1. CaPd4Au8 (I4/mmm): r²SCAN net magnetization 0.00 μB/atom
2. VO(AsO4) (No. 135): derived from HSE06, and from the study of self-trapping (r2SCAN+rVV10, with the carrier's self-interaction removed), with any spin-orbit correction calculated bandgap with any SOC correction, minus the depth of the electron polaron level 2.44 eV
3. TlAgMgHgS4 (I-4): r2SCANh calculated minimum direct energy gap 1.13 eV, density 5.57 g/cm3, formation energy with respect to competing phases 22 meV atom⁻¹
4. Bi2O3 (No. 62): r2SCAN+D4 net magnetization 0.00 μB/atom
5. NaLiMgSiTe4 (I-4), (100) surface: r2SCAN+rVV10 E_surf 0.43 J/m²
6. GaF3 (No. 167): r²SCAN (remark: or more) minimum energy separation to the next conduction band for states near the CBM 5.00 eV, energy separation to the next conduction band at the CBM 5.00 eV
7. Fe22GaB6 (No. 225): r²SCAN formation energy per atom -0.12 eV/atom
8. ZnInF3 (No. 221): HSE calculated minimum direct energy gap 3.93 eV, calculated energy gap including spin-orbit interaction 3.55 eV
9. Bi2Si4O11 (No. 1): r²SCAN compression modulus 9 GPa
10. Cr5IrTa6O24 (No. 10): r2SCAN+U G-modulus 107 GPa, tensile modulus 279 GPa
11. Fe2AlGeSi (No. 51): r²SCAN density 6.29 g/cm3, formation energy with respect to competing phases 82 meV atom⁻¹, cohesive energy per atom 4.43 eV/atom, Fermi-level density of states 0.44 per eV per atom
12. (201) Hg2Cd2TeSe3 surface (No. 5): r2SCAN+rVV10 VBM depth below vacuum 5.58 eV
13. SrIr3O6 (No. 12): HSE calculated energy gap 0.00 eV
14. Mg3Zn15Ge2F40 (P-1): r²SCAN position of the hole polaron level relative to the valence band edge 3.24 eV, EST (hole) 1.62 eV
15. Pd8Be (No. 225): r²SCAN calculated energy gap 0.00 eV
16. (100) AcCoC2 surface (No. 38): RPBE RPBE-calculated carbon adsorption energy ΔE_C* 2.57 eV, energy of adsorption of CH3 (GGA-RPBE) 0.19 eV, E_ads(C) − E_ads(CH3) (RPBE) 2.38 eV
17. CuInTeS (No. 9): r2SCAN+rVV10 net magnetization 0.00 μB/atom
18. Rb2MgZn2Si2H10 (No. 2): r2SCANh net magnetization 0.00 μB/atom
19. C15 CaNi2 (No. 227): r²SCAN (remark: the magnetic order is undecided) net magnetization 0.13 μB/atom
20. Zr2VW2ReO16 (No. 2): G0W0 with spin-orbit coupling calculated energy gap 4.14 eV
21. YTi3O6 (P-1): r²SCAN G-modulus 83 GPa, tensile modulus 210 GPa
22. MoPd2 (No. 71): r²SCAN compression modulus 241 GPa
23. ordered GeTe0.5S0.5 (No. 186): r²SCAN density 4.88 g/cm3, formation energy with respect to competing phases 64 meV atom⁻¹, cohesive energy per atom 3.35 eV/atom
24. (001) Ta4Ag3Al4C2 surface (No. 6): r²SCAN (remark: on the AgAl side of (001), next to Al) r2SCAN activation energy for dissociation of adsorbed H2O 0.50 eV, r2SCAN dissociative adsorption energy of H2O (adjacent fragments) -1.12 eV, H2O dissociation TS energy (r2SCAN) -0.01 eV
25. AuSb16F47 (No. 1): optB86b-vdW formation energy per atom -2.32 eV/atom
26. KLaMgWO6 (Pc): r²SCAN compression modulus 138 GPa
27. (10-10) lithium niobate-type MgGeO3 surface: r²SCAN E_surf 1.58 J/m²
28. YPd2Si (Pnma), (301) surface: GGA-PBEsol work function 4.08 eV
29. (010) Ir3Sb2Te9 surface (No. 63): r²SCAN E_surf 0.06 J/m²
30. HfPt5Si (P4/mmm): r²SCAN G-modulus 93 GPa, tensile modulus 247 GPa
31. ordered Ge0.125Si0.875C (No. 160): r²SCAN density 3.56 g/cm3, formation energy with respect to competing phases 132 meV atom⁻¹, cohesive energy per atom 6.22 eV/atom
32. Co4GeSi7 (P-43m): r²SCAN net magnetization 0.00 μB/atom